First-principles data

| Compound | Symmetry | System | Theory | Remark | Result | measured |
|---|---|---|---|---|---|---|
| ordered In₀.₅Ga₀.₂₅Al₀.₂₅N | I4̄, #82 | neutral Oᵢ defect, 32 atoms/cell | HSE06@PBE | - | theoretical largest spacing between adjacent energy levels near the Fermi level 1.875 eV; theoretical HOMO-LUMO gap 1.875 eV | - |
| zinc blende gallium mononitride | - | C(N) defect, on 1 of 16 sublattice sites | DFT-PBE | doubtful | M_tot per cell 0.344 μB; maximum spin magnetic moment on a single atom 0.071 μB | - |
| LaPd₂Ge₂ | I4/mmm, #139 | - | DFT-PBE | - | DOS within ~0.2 eV of EF 0.566 states/eV per atom | - |
| ordered Mg₀.₅Hg₀.₅S | R3m, #160 | As(S) defect (next to 1 Hg and 3 Mg), on 1 of 14 sublattice sites | DFT-PBEsol | doubtful: the moment doesn't fit the electron count, so bands are partly filled on this k-mesh | M_tot per cell 0.500 μB; maximum spin magnetic moment on a single atom 0.125 μB | - |
| Bi2Sb2Se3Te3 | Cm | (010) surface, 8.4 Å film | DFT (LDA) | - | ionization potential 5.17 eV | - |
| Au₄Cu(101̄1) surface | R3̄m, #166 | t_film = 5.0 Å | DFT-PBE | - | E_surf 0.86 J/m² | Cu0.2Au0.8 (alloy): mean surface energy 1.14 J/m² (1123 K) |
| L11 PtCu | - | - | DFT (LDA) | - | DOS within ~0.2 eV of EF 0.417 states/eV per atom; average electron speed at the Fermi level 7.494 10⁵ m/s | - |
| ScVNO(112̄0) surface | R3m, #160 | t_film = 7.5 Å | DFT-PBEsol | doubtful | DOS within ~0.2 eV of EF 0.688 states/eV per atom | - |
| Ge₃Si₄ | Cm, #8 | neutral Si(Ge) defect (site 3 of 6), Si-rich limit, 42-atom supercell | RPBE | doubtful: it includes the strain energy of another functional's geometry | ΔEf -0.04 eV | - |
| SrPd₂As₂ | I4/mmm, #139 | neutral V(As) defect, 25-atom host supercell, chemical potentials taken from the elemental phases | DFT-PBE | - | ΔEf 1.45 eV | - |
| ReRu₃ | P6₃/mmc, #194 | - | optB88-vdW | - | DOS within ~0.2 eV of EF 0.671 states/eV per atom | - |
| mercury(II) sulfate (HgSO₄) | Pmn2₁, #31 | (100) face, t_film = 6.6 Å | DFT (LDA) | - | electron affinity χ 6.11 eV | - |
| ordered WSe₁.₅Te₀.₅ | Pmn2₁, #31 | sheet, 1-layer | DFT-r2SCAN | doubtful: it includes the strain energy of another functional's geometry | heat of formation -0.46 eV/atom | - |
| ordered In₀.₂₅Ga₀.₂₅Al₀.₅N | Pm, #6 | - | HSE06@PBE | - | theoretical energy band gap 3.07 eV | - |
| ordered Ga₀.₅Al₀.₅N(100) surface | Pmn2₁, #31 | t_film = 6.3 Å | DFT-PBEsol | - | ionization potential 5.91 eV | - |
| Sc3In2N5 | Immm | - | DFT-PBEsol | - | unit-cell edge length a 3.220 Å; lattice parameter b 4.567 Å; unit-cell parameter c 16.01 Å; ρ 6.130 g/cc; average nearest-neighbor distance 2.242 Å; In–neighbour distance averaged over the 6 closest atoms 2.300 Å | - |
| rock salt zinc monoxide | Fm3̄m, #225 | - | DFT-HSE06 | - | theoretical minimum direct band gap 3.957 eV | ZnO (P63mc): band gap 3.2 eV (300 K) |
| Ti₂V₂CN(100) surface | C2/m, #12 | t_film = 6.8 Å | DFT-PBEsol | - | theoretical energy band gap 0.00 eV | - |
| ordered NiP₀.₅As₀.₅(112̄0) surface | P6̄m2, #187 | t_film = 3.5 Å | DFT (LDA) | - | DOS within ~0.2 eV of EF 0.484 states/eV per atom | - |
| 1T-stannic selenide | - | sheet, 2L | PBE+D3(BJ) | - | average nearest-neighbor distance 2.730 Å; vertical distance between the top and bottom atoms 9.198 Å; average interlayer spacing 6.002 Å | - |
| ordered GaTe₀.₅Se₀.₅ | R3m, #160 | sheet, 1-layer | optB88-vdW | - | directionally averaged hole effective mass (harmonic mean) 0.194 m_0 | - |
| HfZr₂S₆ | P3̄m1, #164 | - | rVV10 | doubtful: it includes the strain energy of another functional's geometry | heat of formation -1.43 eV/atom | - |
| wurtzite cadmium(II) sulfide | - | Ga(Cd) defect, on 1 of 18 sublattice sites | PBEsol+D3(BJ) | doubtful: it includes the strain energy of another functional's geometry | energy of substitution 0.65 eV | - |
| ordered Sc₀.₂₅Al₀.₇₅N(010) surface | Cm, #8 | t_film = 6.4 Å | DFT-PBEsol | - | average nearest-neighbor distance 1.854 Å; separation of the film's two opposite outermost atomic planes 5.202 Å; closest atom–atom distance 1.799 Å | - |